formula; system; functional; remark; O 1s binding energy shift in the initial-state approximation, relative to the O mean in the pristine film [eV]; O 1s BE shift (initial state only, same atom, defective minus pristine) [eV]
non-crystalline InGaZnO4 formed by cooling at 3 kelvin per picosecond; "O atom (bonded to 2 In and 2 Ga; 2.75 Å from the defect) at interstitial H (charge -1; as H on metal; nearest metals Ga at 1.7 Å, Zn at 1.8 Å, Ga at 2.5 Å, In at 2.9 Å and In at 3.2 Å)"; DFT-r2SCAN; "not checked against measurements; a learned potential made the glass; usually not the lowest form at this charge; without the cell's charged background, about 0.2 eV higher per unit of positive charge; with the core hole its sign may differ"; -0.26; -0.06